Computed values

We ran r²SCAN on the Fe-Ni-Pd-Pt compound Fe$_{2}$Ni$_{2}$Pd$_{2}$Pt [C2/m, monoclinic] and found that its g(E$_{F}$) is 0.71 per eV per atom. When Ti$_{2}$AlC MAX phase is calculated with r²SCAN, the absolute value of eQV_zz/h at the aluminum nucleus is 16.0 MHz, the highest-frequency Al NQR line is 4.80 MHz, the EFG tensor eigenvalue V$_{zz}$ for C is 0.31 ×10²¹ V/m² and the asymmetry parameter of the electric field gradient at C is 0.00. We ran r²SCAN on TlH$_{2}$F$_{3}$ [C2/c, monoclinic] and found that its energy spacing of the two uppermost valence bands is 0.00 eV. When Sr$_{2}$NiPd$_{3}$As$_{4}$ (strontium nickel palladium arsenide) [P$\bar{4}$m2, tetragonal] is calculated with r²SCAN, the Sr 4d contribution to N(E$_{F}$) in states per eV per Sr atom is 0.35, the Ni 3d contribution to N(E$_{F}$) in states per eV per Ni atom is 1.07, the Pd 4d contribution to N(E$_{F}$) in states per eV per Pd atom is 0.34, the As 4s contribution to N(E$_{F}$) in states per eV per As atom is 0.048 and the As 4p contribution to N(E$_{F}$) in states per eV per As atom is 0.51. We ran HSE06 on Na$_{3}$CePa$_{2}$Te$_{6}$ (sodium cerium protactinium telluride) [C2/m, monoclinic] and found that its calculated bandgap energy is 0.00 eV. When Rh3PdGe4 [Pm] is calculated with r²SCAN, the free-carrier plasma frequency is 3.58 eV, the root mean square (RMS) electron velocity on the Fermi surface is 5.21 ×10⁵ m/s, the ρ$_{0}$ × λ is 21.8 ×10⁻¹⁶ Ω m², the ħω_p,min is 1.86 eV, the largest principal value of ω$_{p}$ is 5.26 eV and the resistivity × MFP along the best axis is 11.1 ×10⁻¹⁶ Ω m². When Co2NbIn [P4/mmm] is calculated with r²SCAN, the imaginary dielectric function ε$_{2}$ (interband only) at 3 eV is 20 and the imaginary dielectric function ε$_{2}$ (interband only) at 5 eV is 11. When the Ta-Mn-Rh compound TaMn$_{3}$Rh$_{4}$ [P4/mmm, tetragonal] is calculated with r²SCAN, the Mn-projected spin moment magnitude from a calculation with spin-orbit coupling is 3.99 Bohr magnetons, the Rh-projected spin moment magnitude from a calculation with spin-orbit coupling is 0.58 Bohr magnetons and the net spin magnetisation including spin-orbit coupling is 14.15 μB per formula unit. When BaCe3S6 [P21/m] is calculated with r2SCAN+rVV10, the net spin moment is 0.20 Bohr magnetons per atom. We ran HSE06 on C$_{12}$H$_{8}$CdI$_{2}$N$_{4}$O [P2$_{1}$, monoclinic] and found that its calculated minimum direct energy gap is 2.91 eV, its bandgap calculated with spin–orbit coupling (SOC) is 2.63 eV and its calculated E$_{g}$^dir (with SOC) is 2.67 eV. We ran r²SCAN on Au$_{3}$In$_{3}$Sb (gold indium antimonide) [R$\bar{3}$, rhombohedral] and found that its 5d-projected electron count per Au site in the occupied bands is 9.6, its band center ε_5d − E$_{F}$ of occupied Au states is -4.96 eV, its 5s-projected electron count per In site in the occupied bands is 1.4, its band center ε_5s − E$_{F}$ of occupied In states is -5.12 eV, its 5p-projected electron count per In site in the occupied bands is 1.8 and its band center ε_5p − E$_{F}$ of occupied In states is -3.68 eV. We ran r²SCAN on the Cu-Zn compound Cu$_{3}$Zn [Pmmn, orthorhombic] and found that its g(E$_{F}$) is 0.25 per eV per atom. When the Ce-Ni-Sn compound CeNi$_{5}$Sn [P6$_{3}$/mmc, hexagonal] is calculated with r²SCAN, the highest spin moment in any atom-centred sphere is 0.45 Bohr magnetons and the energy of the most stable non-altermagnetic spin configuration with respect to the most stable altermagnetic one is -2.3 meV per magnetic atom. We ran r²SCAN on the Sr-Pd-Sn compound Sr$_{2}$Pd$_{2}$Sn [C2/c, monoclinic] and found that its absolute value of eQV_zz/h at the palladium nucleus is 194 MHz, its highest-frequency Pd NQR line is 57.1 MHz, its EFG tensor eigenvalue V$_{zz}$ for Sn is 1.07 ×10²¹ V/m² and its asymmetry parameter of the electric field gradient at Sn is 0.70. We ran r²SCAN on SrInTaO$_{5}$ (strontium indium tantalum oxide) [C2/c, monoclinic] and found that its linear pressure coefficient of E$_{g}$ is 79.7 meV/GPa, its calculated band gap volume deformation potential is -6.01 eV, its calculated direct-gap volume deformation potential a$_{V}$ is -5.88 eV and its B is 75.5 GPa. When ordered LaGa$_{0.5}$Al$_{0.5}$ [P4/mmm, tetragonal] is calculated with r²SCAN, the 4p-projected electron count per Ga site in the occupied bands is 1.9, the band center ε_4p − E$_{F}$ of occupied Ga states is -1.43 eV, the 3p-projected electron count per Al site in the occupied bands is 1.9 and the band center ε_3p − E$_{F}$ of occupied Al states is -1.43 eV.